V-W compound VW₂ (space group Fmmm, #69) | r2SCAN | average volume per atom: 15.0 Å³ per atom
Ru₂O₅ (ruthenium oxide) (space group C222₁, #20) | r2SCAN+rVV10 | average volume per atom: 10.4 Å³ per atom